DFT results

PBEsol with a finer k-mesh on r2SCAN+rVV10 geometries run on shorted FeCAP made of (001)-oriented Pca21 Hf0.5Zr0.5O2 and (111)-oriented, titanium-terminated TiN electrodes, t_FE = 6 cation layers, ordered cations, B1-TiN strained to the FE lattice, abrupt monodomain model, P vs. cubic fluorite (remark: the same calculation in r2SCAN+rVV10 missed its lab check; the film is so thin that its interfaces distort its middle; includes any change in the interface's bonding) finished: change in the interfacial barrier E_C − E_F on ferroelectric switching (P away from minus toward the electrode) = 0.30 eV
r2SCAN+rVV10 run on a shorted capacitor of wurtzite Al0.67Sc0.33N (0001) between N-ended TiN(111) electrodes, 8 cation planes thick, ordered alloy with zigzag chains of the rarer cation, rock-salt TiN strained to fit the film, abrupt single-domain model (remark: this method missed its lab check; the electrode is strained by up to 5.6%; includes any change in the interface's bonding) finished: change in the interfacial barrier E_C − E_F on ferroelectric switching (P away from minus toward the electrode) = -0.02 eV, change in electron Schottky barrier height on polarization reversal, scaled to a thick film (P away from minus toward the electrode) = -0.02 eV, effective screening length of the electrodes = -0.001 angstrom
PBEsol on r2SCAN+rVV10 geometries run on ferroelectric o-phase (Pca21) Hf0.5Zr0.5O2 (001) layer between two grounded W (110) contacts, 8 cation planes thick, ordered alloy, bcc W strained to fit the film, abrupt single-domain model, polarization counted from cubic fluorite, with W in place of all the outermost cations and 1 O added for each outermost cation at its top interface, at the bottom electrode (remark: the same calculation in r2SCAN+rVV10 missed its lab check; includes any change in the interface's bonding) finished: change in the interfacial barrier E_C − E_F on ferroelectric switching (P away from minus toward the electrode) = -0.40 eV
TASK on r2SCAN+rVV10 geometries run on short-circuited TiN(001)/PbTiO3(001)/TiN(001) heterostructure with PbTiO3 in the tetragonal P4mm phase, 17 cation planes thick, ending in TiO2, rock-salt TiN strained to fit the film, abrupt single-domain model (remark: the same calculation in r2SCAN+rVV10 missed its lab check; the electrode is strained by up to 8.1%; sensitive to the k-mesh; carriers spilled into the film in r2SCAN+rVV10, so barriers and fields reflect a pinned band edge, not the interface; includes any change in the interface's bonding) finished: change in the interfacial barrier E_C − E_F on ferroelectric switching (P away from minus toward the electrode) = 0.36 eV
r2SCAN+rVV10 run on tetragonal P4mm BaTiO3(001) ferroelectric capacitor with Ir(001) electrodes under short-circuit boundary conditions, 16 cation planes thick, ending in TiO2 below and BaO above, fcc Ir strained to fit the film, abrupt single-domain model, at the bottom electrode (remark: this method missed its lab check; carriers spilled into the film in r2SCAN+rVV10, so barriers and fields reflect a pinned band edge, not the interface; includes any change in the interface's bonding) finished: change in the interfacial barrier E_C − E_F on ferroelectric switching (P away from minus toward the electrode) = 0.67 eV, change in electron Schottky barrier height on polarization reversal, scaled to a thick film (P away from minus toward the electrode) = 0.66 eV, effective screening length of the electrodes = 0.085 angstrom
LDA on r2SCAN+rVV10 geometries run on ferroelectric o-phase (Pca21) Hf0.5Zr0.5O2 (001) layer between two grounded Mo (110) contacts, 8 cation planes thick, ordered alloy, bcc Mo strained to fit the film, abrupt single-domain model, polarization counted from cubic fluorite, with Ta in place of all the outermost cations and 1/2 O added for each outermost cation at its top interface, at the top electrode (remark: the same calculation in r2SCAN+rVV10 missed its lab check; includes any change in the interface's bonding) finished: change in the interfacial barrier E_C − E_F on ferroelectric switching (P away from minus toward the electrode) = 0.71 eV
PBEsol with a finer k-mesh on r2SCAN+rVV10 geometries run on shorted MIM capacitor with a wurtzite Al0.67Sc0.33N(0001) dielectric and Pt(111) electrodes, 8 cation planes thick, ordered alloy with zigzag chains of the rarer cation, fcc Pt strained to fit the film, abrupt single-domain model, with Si in place of all the outermost cations at its top interface, at the top electrode (remark: the same calculation in r2SCAN+rVV10 missed its lab check; an electrode reconstructed; includes any change in the interface's bonding) finished: change in the interfacial barrier E_C − E_F on ferroelectric switching (P away from minus toward the electrode) = -0.66 eV
r2SCAN+rVV10 run on ferroelectric o-phase (Pca21) ZrO2 (001) layer between two grounded Cu (111) contacts, 8-cation-layer monodomain film, abrupt interfaces, face-centered cubic copper strained to match, cubic fluorite as the polarization reference (remark: this method missed its lab check; includes any change in the interface's bonding) finished: change in the interfacial barrier E_C − E_F on ferroelectric switching (P away from minus toward the electrode) = -0.33 eV, change in electron Schottky barrier height on polarization reversal, scaled to a thick film (P away from minus toward the electrode) = -0.29 eV, effective screening length of the electrodes = -0.023 angstrom
LDA on r2SCAN+rVV10 geometries run on hexagonal wurtzite AlN(0001) slab between the Ti-terminated (111) surfaces of two TiN electrodes shorted together, sharp-interface monodomain model, 12 cation planes, TiN (NaCl prototype, Fm-3m) strained to the film's in-plane cell (remark: the same calculation in r2SCAN+rVV10 missed its lab check; sensitive to spin; includes any change in the interface's bonding) finished: change in the interfacial barrier E_C − E_F on ferroelectric switching (P away from minus toward the electrode) = -0.25 eV
LDA on r2SCAN+rVV10 geometries run on shorted GaN thin-film capacitor (wurtzite structure, (0001) orientation) with MoN(0001) electrodes terminated by molybdenum, 8 cation planes thick, NiAs-type MoN strained to fit the film, single domain (remark: the same calculation in r2SCAN+rVV10 missed its lab check; an interface reacted; carriers spilled into the film in r2SCAN+rVV10, so barriers and fields reflect a pinned band edge, not the interface; includes any change in the interface's bonding) finished: change in the interfacial barrier E_C − E_F on ferroelectric switching (P away from minus toward the electrode) = -0.52 eV
TASK on r2SCAN+rVV10 geometries run on a shorted capacitor of wurtzite Al0.67Sc0.33N (0001) between Al(111) electrodes, 8 cation planes thick, ordered alloy with zigzag chains of the rarer cation, fcc Al strained to fit the film, abrupt single-domain model, with 1/3 N added for each outermost cation at its top interface, at the bottom electrode (remark: the same calculation in r2SCAN+rVV10 missed its lab check; an electrode reconstructed; includes any change in the interface's bonding) finished: change in the interfacial barrier E_C − E_F on ferroelectric switching (P away from minus toward the electrode) = -0.38 eV
r2SCAN+rVV10 run on ferroelectric o-phase (Pca21) Hf0.5Zr0.5O2 (001) layer between two grounded Au (111) contacts, 8 cation layers thick, ordered alloy, fcc Au strained to match the film, abrupt interfaces, single domain, polarization relative to cubic fluorite (remark: this method missed its lab check; an electrode reconstructed; includes any change in the interface's bonding) finished: change in the interfacial barrier E_C − E_F on ferroelectric switching (P away from minus toward the electrode) = 0.02 eV, change in electron Schottky barrier height on polarization reversal, scaled to a thick film (P away from minus toward the electrode) = 0.02 eV, effective screening length of the electrodes = 0.001 angstrom
PBEsol on r2SCAN+rVV10 geometries run on ferroelectric o-phase (Pca21) Hf0.5Zr0.5O2 (111) layer between two grounded Ru (0001) contacts, 6 cation planes thick, ordered alloy, hcp Ru strained to fit the film, abrupt single-domain model, polarization counted from cubic fluorite, with 1/2 O removed for each outermost cation at its top interface, at the top electrode (remark: the same calculation in r2SCAN+rVV10 missed its lab check; includes any change in the interface's bonding) finished: change in the interfacial barrier E_C − E_F on ferroelectric switching (P away from minus toward the electrode) = 0.01 eV
PBEsol with a finer k-mesh on r2SCAN+rVV10 geometries run on shorted ferroelectric capacitor with P4mm PbTiO3(001) meeting the terminal Ir plane of IrAl(001) at both interfaces, 16 cation planes thick, ending in TiO2 below and PbO above, CsCl-type IrAl strained to fit the film, abrupt single-domain model, at the top electrode (remark: the same calculation in r2SCAN+rVV10 missed its lab check; the electrode is strained by up to 8.3%; carriers spilled into the film in r2SCAN+rVV10, so barriers and fields reflect a pinned band edge, not the interface; includes any change in the interface's bonding) finished: change in the interfacial barrier E_C − E_F on ferroelectric switching (P away from minus toward the electrode) = -0.12 eV
r2SCAN+rVV10 run on tetragonal P4mm PbTiO3(001) ferroelectric capacitor with Pt(001) electrodes under short-circuit boundary conditions, film: 17 cation layers, termination: PbO, biaxial strain: -1%, electrodes: Pt (fcc) strained to the film, model: abrupt single-domain (remark: this method missed its lab check; includes any change in the interface's bonding) finished: change in the interfacial barrier E_C − E_F on ferroelectric switching (P away from minus toward the electrode) = 0.43 eV, change in electron Schottky barrier height on polarization reversal, scaled to a thick film (P away from minus toward the electrode) = 0.45 eV, effective screening length of the electrodes = 0.020 angstrom
r2SCAN+rVV10 run on (0001)-oriented wurtzite-type GaN between Ru(0001) electrodes at zero bias, 8 cation planes thick, hcp Ru strained to fit the film, abrupt single-domain model (remark: this method missed its lab check; includes any change in the interface's bonding) finished: change in the interfacial barrier E_C − E_F on ferroelectric switching (P away from minus toward the electrode) = -0.56 eV, change in electron Schottky barrier height on polarization reversal, scaled to a thick film (P away from minus toward the electrode) = -0.54 eV, effective screening length of the electrodes = -0.018 angstrom
RPBE on r2SCAN+rVV10 geometries run on shorted FeCAP made of (001)-oriented Pca21 ZrO2 and (111)-oriented, nitrogen-terminated VN electrodes, NaCl-type VN strained onto a film of 8 cation planes, sharp-interface monodomain model, polarization relative to the cubic CaF₂-type structure (remark: the same calculation in r2SCAN+rVV10 missed its lab check; the electrode is strained by up to 5.0%; an electrode reconstructed; includes any change in the interface's bonding) finished: change in the interfacial barrier E_C − E_F on ferroelectric switching (P away from minus toward the electrode) = -0.47 eV
LDA on r2SCAN+rVV10 geometries run on shorted FeCAP made of (001)-oriented Pca21 ZrO2 and (111)-oriented, tantalum-terminated TaC electrodes, NaCl-type TaC strained onto a film of 8 cation planes, sharp-interface monodomain model, polarization relative to the cubic CaF₂-type structure (remark: the same calculation in r2SCAN+rVV10 missed its lab check; includes any change in the interface's bonding) finished: change in the interfacial barrier E_C − E_F on ferroelectric switching (P away from minus toward the electrode) = -0.52 eV
TASK on r2SCAN+rVV10 geometries run on shorted MIM capacitor with a wurtzite AlN(0001) dielectric and Al(110) electrodes, ferroelectric: 8 cation layers, single domain, electrodes: FCC Al strained to the ferroelectric, interfaces: abrupt (remark: the same calculation in r2SCAN+rVV10 missed its lab check; includes any change in the interface's bonding) finished: change in the interfacial barrier E_C − E_F on ferroelectric switching (P away from minus toward the electrode) = -0.10 eV
r2SCAN+rVV10 run on a shorted capacitor of wurtzite Al0.67Sc0.33N (0001) between Al-ended CoAl(001) electrodes, 8 cation planes thick, ordered alloy with zigzag chains of the rarer cation, CsCl-type CoAl strained to fit the film, abrupt single-domain model (remark: this method missed its lab check; sensitive to spin; includes any change in the interface's bonding) finished: change in the interfacial barrier E_C − E_F on ferroelectric switching (P away from minus toward the electrode) = -0.91 eV, change in electron Schottky barrier height on polarization reversal, scaled to a thick film (P away from minus toward the electrode) = -0.85 eV, effective screening length of the electrodes = -0.035 angstrom
PBEsol on r2SCAN+rVV10 geometries run on wurtzite AlN(0001) slab between two MoSi2(110) contacts held at equal potential, 8 cation planes thick, tetragonal MoSi2 strained to fit the film, abrupt single-domain model (remark: the same calculation in r2SCAN+rVV10 missed its lab check; an electrode reconstructed; includes any change in the interface's bonding) finished: change in the interfacial barrier E_C − E_F on ferroelectric switching (P away from minus toward the electrode) = 0.05 eV
spin-polarized r2SCAN+rVV10 on geometries relaxed without spin run on tetragonal BaTiO3(001) film (space group P4mm) between two short-circuited SrO-terminated SrRuO3(001) electrodes, 17 cation planes thick, ending in TiO2, cubic perovskite SrRuO3 strained to fit the film, abrupt single-domain model, with Zr in place of all the outermost cations at its top interface, at the top electrode (remark: the same calculation in r2SCAN+rVV10 missed its lab check; a band edge is near the Fermi level in r2SCAN+rVV10, so carriers may spill into the film; includes any change in the interface's bonding) finished: change in the interfacial barrier E_C − E_F on ferroelectric switching (P away from minus toward the electrode) = 0.23 eV
TASK on r2SCAN+rVV10 geometries run on ferroelectric o-phase (Pca21) ZrO2 (001) layer between two grounded Mo (110) contacts, t = 8 cation planes, Mo (bcc) strained to film, abrupt, single-domain, P relative to Fm-3m fluorite (remark: the same calculation in r2SCAN+rVV10 missed its lab check; includes any change in the interface's bonding) finished: change in the interfacial barrier E_C − E_F on ferroelectric switching (P away from minus toward the electrode) = 0.19 eV
spin-polarized r2SCAN+rVV10 on geometries relaxed without spin run on a shorted capacitor of wurtzite Al0.67Sc0.33N (0001) between RuO2-ended SrRuO3(001) electrodes, 8 cation planes thick, ordered alloy with zigzag chains of the rarer cation, cubic perovskite SrRuO3 strained to fit the film, single domain (remark: the same calculation in r2SCAN+rVV10 missed its lab check; the electrode is strained by up to 6.2%; an electrode reconstructed; an interface reacted; a band edge is near the Fermi level in r2SCAN+rVV10, so carriers may spill into the film; includes any change in the interface's bonding) finished: change in the interfacial barrier E_C − E_F on ferroelectric switching (P away from minus toward the electrode) = 1.38 eV
PBEsol on r2SCAN+rVV10 geometries run on short-circuited MoSi2(001)/HfO2(001)/MoSi2(001) capacitor with a ferroelectric Pca2_1 film and Si-terminated electrodes, 8 cation planes thick, tetragonal MoSi2 strained to fit the film, abrupt single-domain model, polarization counted from cubic fluorite (remark: the same calculation in r2SCAN+rVV10 missed its lab check; includes any change in the interface's bonding) finished: change in the interfacial barrier E_C − E_F on ferroelectric switching (P away from minus toward the electrode) = -0.63 eV
TASK on r2SCAN+rVV10 geometries run on tetragonal PbTiO3(001) film (space group P4mm) between two short-circuited RuO2-terminated SrRuO3(001) electrodes, 17-cation-layer film, PbO termination, biaxial epitaxial strain of -2%, SrRuO3 (cubic perovskite) strained to the film lattice, abrupt monodomain model (remark: the same calculation in r2SCAN+rVV10 missed its lab check; sensitive to spin; carriers spilled into the film in r2SCAN+rVV10, so barriers and fields reflect a pinned band edge, not the interface; includes any change in the interface's bonding) finished: change in the interfacial barrier E_C − E_F on ferroelectric switching (P away from minus toward the electrode) = 2.14 eV
RPBE on r2SCAN+rVV10 geometries run on shorted capacitor of polar (Pca21) Hf0.5Zr0.5O2 (001) on Ti-ended TiN(111) and under W(110), 8 cation planes thick, ordered alloy, rock-salt TiN and bcc W strained to fit the film, abrupt single-domain model, polarization counted from cubic fluorite, at the bottom electrode (remark: the same calculation in r2SCAN+rVV10 missed its lab check; includes any change in the interface's bonding) finished: change in the interfacial barrier E_C − E_F on ferroelectric switching (P away from minus toward the electrode) = 0.57 eV
PBEsol with a finer k-mesh on r2SCAN+rVV10 geometries run on hexagonal wurtzite AlN(0001) slab between the N-terminated (111) surfaces of two VN electrodes shorted together, sharp-interface monodomain model, 8 cation planes, VN (NaCl prototype, Fm-3m) strained to the film's in-plane cell (remark: the same calculation in r2SCAN+rVV10 missed its lab check; the electrode is strained by up to 5.6%; an electrode reconstructed; includes any change in the interface's bonding) finished: change in the interfacial barrier E_C − E_F on ferroelectric switching (P away from minus toward the electrode) = -0.47 eV
LDA on r2SCAN+rVV10 geometries run on shorted FeCAP made of (001)-oriented Pca21 Hf0.5Zr0.5O2 and (111)-oriented, vanadium-terminated VN electrodes, t_FE = 8 cation layers, ordered cations, B1-VN strained to the FE lattice, abrupt monodomain model, P vs. cubic fluorite (remark: the same calculation in r2SCAN+rVV10 missed its lab check; includes any change in the interface's bonding) finished: change in the interfacial barrier E_C − E_F on ferroelectric switching (P away from minus toward the electrode) = -0.31 eV
PBEsol on r2SCAN+rVV10 geometries run on (0001)-oriented wurtzite-type Al0.67Sc0.33N between Ru(0001) electrodes at zero bias, film thickness 6 cation layers, ordered zigzag chains of the minor cation, hcp Ru constrained to the film's in-plane lattice, abrupt junctions, one domain (remark: the same calculation in r2SCAN+rVV10 missed its lab check; the film is so thin that its interfaces distort its middle; includes any change in the interface's bonding) finished: change in the interfacial barrier E_C − E_F on ferroelectric switching (P away from minus toward the electrode) = -0.49 eV
LDA on r2SCAN+rVV10 geometries run on short-circuited CoSi2(001)/Hf0.5Zr0.5O2(001)/CoSi2(001) capacitor with a ferroelectric Pca2_1 film and Si-terminated electrodes, ordered alloy slab spanning 8 cation planes, fluorite-phase CoSi2 constrained to the film's in-plane lattice, one domain, abrupt interfaces, polarization defined against cubic fluorite (remark: the same calculation in r2SCAN+rVV10 missed its lab check; the electrode is strained by up to 5.1%; includes any change in the interface's bonding) finished: change in the interfacial barrier E_C − E_F on ferroelectric switching (P away from minus toward the electrode) = 0.07 eV
RPBE on r2SCAN+rVV10 geometries run on shorted capacitor of polar (Pca21) Hf0.5Zr0.5O2 (001) on W(110) and under Mo(110), 8 cation planes thick, ordered alloy, bcc W and bcc Mo strained to fit the film, abrupt single-domain model, polarization counted from cubic fluorite, at the bottom electrode (remark: the same calculation in r2SCAN+rVV10 missed its lab check; sensitive to the k-mesh; includes any change in the interface's bonding) finished: change in the interfacial barrier E_C − E_F on ferroelectric switching (P away from minus toward the electrode) = -0.30 eV